orthorhombic Sc7BN8 (space group Cmmm)
functional: LDA
volume per atom: 10.4 Å3/atom